Calculated properties

(1 1 10)[1$\bar{1}$0] symmetrical tilt grain boundary in C11b WSi$_2$; r2SCAN (remark: not checked against measurements); ideal work of separation 3.13 J m-2
hydroxylated α-cristobalite SiO$_2$(101) (single silanols, 4.9 OH/nm²), band of the torsion of OH bonded to Si (mixed with the symmetric N-C stretch of CH3 bonded to N; the 2nd highest in wavenumber of 3 such; one mode per cell) at the reacting site after the step O-H* + SiMe2(NMe2)2 → O-SiMe(NMe2)2* + CH4, simulation cell of 1.6 nm²; rev-vdW-DF2 (remark: not checked against measurements; the product may have lower forms); out-of-plane IR intensity per cell 40 km/mol